## Sb3Se3O (space group P63/m), on the lattice of Bi3Se3O
r²SCAN results
average nearest-neighbor distance: 2.389 Å
Sb-site bond distance averaged over the first neighbor shell: 2.127 Å

## RuNiSi (space group P4/nmm), on the lattice of PtNiSi
r²SCAN results
average nearest-neighbor distance: 2.351 Å
average Ru-site bond length (13 nearest neighbors): 2.774 Å

## Ca4Co3Ir3Pb2 (space group R-3m), +3% biaxial strain in the (0001) plane, other dimensions held
r²SCAN results
average nearest-neighbor distance: 2.880 Å
d_min(Ca–first shell): 3.029 Å
maximum first-shell bond length around calcium: 3.715 Å

## TiRu6Ge6 (space group P6/mmm), on the lattice of TiCo6Ge6
r²SCAN results
average nearest-neighbor distance: 2.400 Å
average Ru-site bond length (10 nearest neighbors): 2.470 Å

## Cs2MnF2Br4 (space group I4/mmm), on the lattice of Cs2MnF2Cl4
PBEsol results
average nearest-neighbor distance: 2.456 Å
Br-site bond distance averaged over the first neighbor shell: 2.417 Å

## In4SbAs3Ge4S4 (space group R3m), on the lattice of In4SbAs3Sn4S4
r²SCAN results
average nearest-neighbor distance: 2.565 Å
average Ge-site bond length (4 nearest neighbors): 2.680 Å

## H5NCl2 (space group Imm2), +5.4% shear strain between [010] and [001]
HSE06+D3 results
average nearest-neighbor distance: 1.218 Å
d_min(N–first shell): 1.025 Å
maximum first-shell bond length around nitrogen: 1.032 Å

## Hf4NiPd7Zn4 (space group P-43m), on the lattice of Hf4NiPd7Sn4
r²SCAN results
average nearest-neighbor distance: 2.791 Å
average Zn-site bond length (14 nearest neighbors): 3.012 Å

## Na3PuO4 (space group Fmmm), +3.6% biaxial strain in the (001) plane, other dimensions held
PBEsol results
average nearest-neighbor distance: 2.220 Å
d_min(Na–first shell): 2.402 Å

## HfSnSe4 (space group C2/m), on the lattice of HfSnS4
r²SCAN+D3(BJ) results
average nearest-neighbor distance: 2.634 Å
average Se-site bond length (3 nearest neighbors): 2.648 Å

## La3CuGeS7 (space group P63), on the lattice of La3CuPbS7
PBEsol results
average nearest-neighbor distance: 2.385 Å
average Ge-site bond length (4 nearest neighbors): 2.234 Å

## MgNa2SnSe4 (space group I-4), on the lattice of MgAg2SnSe4
r²SCAN results
average nearest-neighbor distance: 2.560 Å
average Na-site bond length (4 nearest neighbors): 2.722 Å

## TiMo2SiN2 (space group P4mm), on the lattice of CrMo2SiN2
r²SCAN results
average nearest-neighbor distance: 2.161 Å
Ti-site bond distance averaged over the first neighbor shell: 2.198 Å

## Cu3Al (space group Pm-3m), on the lattice of Ni3Al
PBEsol results
average nearest-neighbor distance: 2.489 Å
average Cu-site bond length (12 nearest neighbors): 2.489 Å

## InRhCo2C (space group P4/mmm), on the lattice of MgRhCo2C
PBEsol results
average nearest-neighbor distance: 2.055 Å
average In-site bond length (12 nearest neighbors): 2.712 Å

## GeSi4C5 (space group P3m1), on the lattice of SnSi4C5
r²SCAN results
average nearest-neighbor distance: 1.940 Å
average Ge-site bond length (4 nearest neighbors): 1.990 Å

## NaSc2SbO6 (space group R3), on the lattice of NaSc2BiO6
PBEsol results
average nearest-neighbor distance: 2.064 Å
average Sb-site bond length (6 nearest neighbors): 2.025 Å

## CrCu4 (space group I4/m), on the lattice of CrIr4
PBEsol results
average nearest-neighbor distance: 2.646 Å
average Cu-site bond length (12 nearest neighbors): 2.674 Å

## CsKCu2C4 (space group P4/mmm), on the lattice of KRbCu2C4
r²SCAN results
average nearest-neighbor distance: 1.874 Å
average Cs-site bond length (8 nearest neighbors): 3.169 Å

## MgSbS2I (space group C2/m), on the lattice of MgSbSe2I
HSE06 results
average nearest-neighbor distance: 2.593 Å
S-site bond distance averaged over the first neighbor shell: 2.818 Å

## IrPtNiSi3 (space group Pmm2), on the lattice of CoPtNiSi3
PBEsol results
average nearest-neighbor distance: 2.279 Å
average Ir-site bond length (8 nearest neighbors): 2.438 Å

## Bi4STe5 (space group Cm), +0.75% shear strain between [010] and [001]
r²SCAN+D3(BJ) results
average nearest-neighbor distance: 2.987 Å
d_min(Te–first shell): 3.039 Å
maximum first-shell bond length around tellurium: 3.310 Å

## Ce2CoGe (space group P21/m), on the lattice of Ce2IrGe
PBEsol results
average nearest-neighbor distance: 2.729 Å
average Co-site bond length (9 nearest neighbors): 2.904 Å

## LuSe2 (space group Pmmn), +3% uniaxial strain along [100]
PBEsol results
remark: doubtful: the cells may differ in a second way, such as a distortion that only some of them made, so their differences needn't come from the stated change
average nearest-neighbor distance: 2.790 Å
d_min(Lu–first shell): 2.853 Å
maximum first-shell bond length around lutetium: 3.033 Å